SrAgFeO₃ in No. 10 / PBEsol / mean distance from the Ag site to its 2 nearest neighbours: 2.046 Å